DFT results

r²SCAN gives sulfur trapped by the nitrogen vacancy in Ta2N (space group P-31m) (energetically preferred N site, S adjacent to 6 Ta, includes forming the vacancy, S2 gas as the sulfur source, removed atom going to pure nitrogen) (remark: not checked against measurements) a solution energy without ZPE correction of 2.83 eV and a zero-point-corrected energy of solution ΔE_sol of 2.90 eV.
PBEsol on r²SCAN geometries gives beryllium replacing nickel in Ni2Si (space group Pnma) (lowest-energy inequivalent site, rich limits bounded by the elemental phases or spontaneous vacancy formation, competing compounds not considered) (remark: not checked against measurements) a dissolution energy of Be from bulk Be (Ni-rich) of 0.78 eV and a dissolution energy of Be from bulk Be (Si-rich) of -0.15 eV.
HSE06 on r²SCAN geometries predicts that an extra Pt atom in hydrogenated amorphous silicon carbonitride (SiCN:H) with 39% H (charge +1, Fermi level at mid-gap, mean over cells' lowest sites) (remark: not checked against measurements; the glass is a bond-switching model) has a solution energy relative to an isolated Pt atom of -2.61 eV.
r²SCAN gives an interstitial nitrogen atom in Ta2C (space group P-3m1) (lowest-energy site, N coordinated by 6 Ta and 2 C, relative to gas-phase N2) (remark: not checked against measurements) a solution energy without ZPE correction of -1.17 eV and a zero-point-corrected energy of solution ΔE_sol of -1.14 eV.
PBEsol on r²SCAN geometries predicts that vanadium replacing silicon in Ti3SiC2 (space group P63/mmc) (remark: not checked against measurements) has a solution energy of V relative to bulk V and bulk Si of 1.97 eV.
RPBE on r²SCAN geometries gives manganese replacing molybdenum in Mo3Si (space group Pm-3n) (element-rich limits at μi = μi(pure element) or where a vacancy formation energy reaches zero, other compounds neglected) (remark: not checked against measurements) a dissolution energy of Mn from bulk Mn (Mo-rich) of 0.47 eV and a dissolution energy of Mn from bulk Mn (Si-rich) of 0.07 eV.
optB86b-vdW on r²SCAN geometries predicts that silver replacing niobium in NbC (space group Fm-3m) (remark: not checked against measurements) has a solution energy of Ag relative to bulk Ag and bulk Nb of 5.90 eV.
PBEsol on r²SCAN geometries gives chromium replacing iridium in IrO2 (space group P42/mnm) (remark: not checked against measurements) a solution energy of Cr relative to bulk Cr and bulk Ir of -3.22 eV.
r²SCAN predicts that nitrogen trapped by the titanium vacancy in AlTi2C (space group P63/mmc) (N neighbors: 2 Al + 2 Ti, one Al relocated (Al site → Ti site), incl. vacancy formation energy, μ(N) from NH3 (reactant) and H2 (product), μ(Ti) from elemental Ti) (remark: not checked against measurements) has a solution energy without ZPE correction of 3.91 eV and a zero-point-corrected energy of solution ΔE_sol of 3.47 eV.
RPBE on r²SCAN geometries predicts that Ag on Hf's site in HfB2 (space group P6/mmm) (rich limits set by the pure elements or spontaneous vacancies, ignoring other compounds) (remark: not checked against measurements; may not be converged with the cell's size) has a dissolution energy of Ag from bulk Ag (Hf-rich) of 5.71 eV and a dissolution energy of Ag from bulk Ag (B-rich) of 2.78 eV.
optB86b-vdW on r²SCAN geometries predicts that chromium replacing niobium in Nb4N3 (space group I4/mmm) (lowest-energy inequivalent site, rich limits bounded by the elemental phases or spontaneous vacancy formation, competing compounds not considered) (remark: not checked against measurements) has a dissolution energy of Cr from bulk Cr (Nb-rich) of 1.50 eV and a dissolution energy of Cr from bulk Cr (N-rich) of -0.51 eV.
RPBE on r²SCAN geometries predicts that an interstitial palladium atom in MoSi2 (space group I4/mmm) (remark: not checked against measurements; may not be converged with the cell's size) has a solution energy of Pd relative to bulk Pd of 3.89 eV.